| formula | space group | case | method | remark | result |
|---|---|---|---|---|---|
| Co | Fm-3m, no. 225 | (3 -1 1) face, vicinal to (100), no surface reconstruction | PBEsol | not checked against measurements | work function 4.56 eV |
| Ir | Fm-3m | cleavage through a sheet of Ni on Ir sites in the (111) plane, 3.91 Ni per nm² or 1 per 4 primitive cells of the plane, neutral cell, cut between atomic planes 2.22 Å apart, with Ni on the relaxed surface after cleaving | r2SCAN | r2SCAN probably overstates the clean faces' magnetism | work function (of the face with Ni) 5.35 eV |